Calculated properties

When gaseous N2F4 (name: tetrafluorohydrazine) is calculated with ωB97X-D3(BJ), the N-F bond length is 1.365 Å and the N-N distance is 1.456 Å.